First-principles data

r2SCAN predicts that the (110) surface of NaCdAs [F-43m] (13.8 Å film) has a computed smallest direct gap of 0.425 eV. PBEsol gives a neutral O vacancy (site 2 of 5) in TaTi5O12 [No. 12] (36-site supercell) a density of states within about 0.4 eV of the Fermi level of 0.505 states/eV per atom. HISS predicts that the (100) surface of AgZn2GaO4 [I-42m] (4.8 Å film) has an electron affinity of 5.03 eV. r2SCAN predicts that the (001) surface of V2W5 [C2/m] (13.7 Å film) has a mean distance to the nearest neighbour of 2.620 Å, a distance between the film's outermost nuclei of 12.49 Å and a shortest distance between two atoms of 2.505 Å. PBEsol predicts that Y3Zn2Al3 [Cmcm] has an elastic Debye temperature of 388.4 K. vdW-DF2 gives Na2LaYS4 [P2/m] a shear modulus (Hill average) of 25.55 GPa, a Young's modulus (Hill average) of 63.54 GPa, a Poisson's ratio (Hill average) of 0.243, a longitudinal speed of sound in a polycrystal of 4.778 km/s, a transverse speed of sound in a polycrystal of 2.783 km/s and an elastic Debye temperature of 313.1 K. r²SCAN+SOC predicts that BaIrRh2In4 [C2/m] has a density of states within about 0.4 eV of the Fermi level of 0.532 states/eV per atom. r2SCAN predicts that a (100) thin film of YNi2Zn4 (around 10 Å in thickness, indices relative to the ordered structure's axes, outermost Zn exchanged for Mg) has a work function of 3.65 eV. TPSS predicts that In2Ag12AlGa [I4/mmm] has a reflectance at 589 nm of 83.68 %, a refractive index at 589 nm of 0.848, an extinction coefficient at 589 nm of 4.167, a refractive index at 193 nm of 1.053 and an extinction coefficient at 193 nm of 1.498. MS1 gives a neutral interstitial H atom in Y8GeAs3Te3 [No. 166] (30-site supercell) a density of states within about 0.4 eV of the Fermi level of 0.383 states/eV per atom. AM05 predicts that La2YGa6 [No. 166] has a density of states within about 0.4 eV of the Fermi level of 0.523 states/eV per atom. AM05 gives Ti2Cu3Al [No. 65] (remark: doubtful: it includes the strain energy of another functional's geometry) an energy of formation of -0.13 eV per atom. SG4 predicts that a neutral N interstitial in Hf3Rh2NiGa2Al [Cm] (27-atom cell) has a density of states within about 0.4 eV of the Fermi level of 0.484 states/eV per atom. r²SCAN+rVV10 predicts that Y5Ru4Ni(101) [No. 123] (6.6 Å thin film) has a surface energy of 2.11 J/m². HSE06 gives LaCu2InO4(11-20) [No. 164] (7.2 Å thin film) a computed smallest direct gap of 1.961 eV. HISS predicts that Ta2Ti3WRu6 [No. 71] has a volume of 14.7 Å³ per atom.